Simulation summary

formula, space group, theory, result
Co2Cu2Ni, R-3m, EAM (force field), VRH shear modulus G 63.54 GPa; Young's modulus (Voigt–Reuss–Hill average) 166.8 GPa; C11 263.3 GPa; C12 107.5 GPa; C13 80.70 GPa; C33 270.6 GPa
Ni4Rh5, C2/m, PET-OMat-S (machine-learned potential), VRH shear modulus G 100.1 GPa; Young's modulus (Voigt–Reuss–Hill average) 259.5 GPa; Poisson's ratio (Hill) 0.296; aggregate compressional wave velocity V_P 5.639 km s⁻¹; transverse acoustic velocity v_T in polycrystalline form 3.033 km s⁻¹; θ_D^el 432.0 K
BeMgO2, I-42d, r²SCAN, VRH shear modulus G 75.58 GPa; Young's modulus (Voigt–Reuss–Hill average) 196.7 GPa; C11 265.2 GPa; C12 123.5 GPa; C13 144.3 GPa
Au3BiInSb, P21/m, MACE-MPA-0 (machine-learned potential), VRH shear modulus G 8.58 GPa; Young's modulus (Voigt–Reuss–Hill average) 24.26 GPa; Poisson's ratio (Hill) 0.413; aggregate compressional wave velocity V_P 2.202 km s⁻¹; transverse acoustic velocity v_T in polycrystalline form 0.847 km s⁻¹; θ_D^el 99.16 K